- alpha-germanium, single vacancy paired with a F interstitial defect, at the measured lattice, charge 0, spin 1/2, about Cs symmetry, nucleus: Ge with 4 Ge at 2.44 to 2.46 Å, 4.03 Å from the atom with the most spin, mean of 2 alike: PBEsol on HSE06 geometries (remark: sensitive to the k-mesh; the isotropic part lacks core polarization) isotropic ⁷³Ge hyperfine coupling a -17.1 MHz, axial ⁷³Ge hyperfine coupling b (A∥ = a + 2b) -1.47 MHz
- rutile germania in P4₂/mnm, Tc substituting for Ge, charge +1, spin 1, about C2h symmetry, nucleus: Ge with 6 O at 1.85 to 1.91 Å, 3.48 Å from the atom with the most spin, mean of 4 alike: DD-PBE0 on HSE06 geometries (remark: the ground state is unsure; the isotropic part lacks core polarization) isotropic ⁷³Ge hyperfine coupling a -1.95 MHz, axial ⁷³Ge hyperfine coupling b (A∥ = a + 2b) -0.20 MHz